First-principles data

When In7Ir2Y (#139) is calculated with r²SCAN, the density of states at the Fermi level with spin-orbit coupling is 0.47 per eV per atom.